Simulation summary

Al₂InN₃ (space group No. 8) (-1.2% biaxial strain in the (010) plane) was studied in PBE+D4, where its computed energy band gap equals 1.92 eV.